DFT results

Crystal & Space group & System & Method & Result \\
\hline
NiTiMoO6 & Cm & - & r2SCAN+U & maximum magnetic moment on an individual atom 1.68 μB; magnetic polarization J 0.00 T; energetic preference for ferromagnetism over the lowest-lying alternative ordering -6 meV per magnetic atom \\
FeThN2 & P4/mmm, tetragonal & - & PBEsol+DMFT at 600 K & percentage of magnetic-ion-derived states at the poorer edge of the DMFT gap Eg, reported as 0 if Eg is zero or set by a wide band 0.00 % \\
HfTiMnNiSi2 & P31m, trigonal & - & PBEsol+DMFT at 600 K with a fixed double counting, paramagnetic & paramagnetic DMFT band gap 0.0 eV; DFT+DMFT mass enhancement factor 1.73; Sommerfeld parameter γ per f.u. in dynamical mean-field theory (DMFT) 20.0 mJ/(mol K²); instantaneous local moment (DFT+DMFT) 2.3 μB; long-time local moment from DMFT 1.08 μB \\
Nb11Tc7O52 & P3, trigonal & (0001) slab & r2SCAN meta-GGA & surface formation energy 0.01 J/m² \\
Mg4In14Sb17 & P3m1, trigonal & - & r2SCAN+rVV10 & formation enthalpy -0.23 eV atom⁻¹ \\
Li4Y3SbF16 & P-4, tetragonal & - & r2SCAN meta-GGA & formation enthalpy -3.70 eV atom⁻¹ \\
Fe2Ni & I4/mmm, tetragonal & - & a learned potential, on a structure that the potential relaxed and DFT didn't & equilibrium volume V0 from ML force field relaxation only (no DFT relaxation) 11.55 Å3/atom; MLIP formation energy (MLIP-relaxed structure, no DFT relaxation) 0.012 eV atom⁻¹; machine-learned force field energy above the hull of competing phases (MLFF-optimised geometry, not optimised by DFT) 65 meV atom⁻¹ \\
Sc6Si & Cmcm, orthorhombic & - & r2SCAN meta-GGA & formation enthalpy -0.21 eV atom⁻¹ \\
LiHgAs & Pnma & - & r2SCAN+rVV10 & shear modulus 22 GPa; Young's modulus E 56 GPa \\
MgFeInO4 & P21/m, monoclinic & - & r2SCAN+U & formation enthalpy -2.17 eV atom⁻¹ \\
cubic NaSbO3 & Fd-3m, cubic & (1 1 0) slab & r2SCAN meta-GGA & surface formation energy 1.41 J/m² \\
CuMn2O4 & P-1, triclinic & - & r2SCAN+U & maximum magnetic moment on an individual atom 3.31 μB; magnetic polarization J 0.00 T; energetic preference for ferromagnetism over the lowest-lying alternative ordering -69 meV per magnetic atom \\
AlC & R-3m, rhombohedral & - & r2SCAN+rVV10 & mean atomic volume 11.5 Å3/atom \\
Sc2GaTiO6 & R-3, rhombohedral & - & r2SCAN+U & formation enthalpy -3.25 eV atom⁻¹ \\
Bi2Mg10Te7 & Cmc21 & - & r2SCAN+rVV10 & calculated density 4.17 g/cc; E_coh 2.93 eV atom⁻¹ \\
CoRhBi & I-4m2 & double counting: fixed, bands: r2scan, kelvin: 600 & r2SCAN+DMFT at 600 K with a fixed double counting, paramagnetic & paramagnetic DMFT band gap 0.0 eV; DMFT long-time local moment along one axis in the paramagnetic state, maximum over sites 1.38 μB; largest DMFT instantaneous on-site magnetic moment (z component) 1.79 μB \\